Calculated properties

Calculations on Sb₂Ga₂O₄SeS [I4mm] with MACE-MPA-0 (machine-learned potential) (remark: doubtful: the cell and its end members may not have kept one structure) yield a SbGaO₂S–SbGaO₂Se mixing energy (P4mm endmembers as reference) of 6.487 meV atom⁻¹.